Simulation summary

r2SCAN predicts that a Ga atom (bonded to 4 O at 1.83 to 1.84 Å) in amorphous InGaZnO4 (pristine structure from quench run 6) (remark: such values missed their lab check; a learned potential made the glass) has a ⁷¹Ga QCC (C_Q) of 9.5 MHz and an asymmetry parameter of the nuclear quadrupole interaction of 0.22.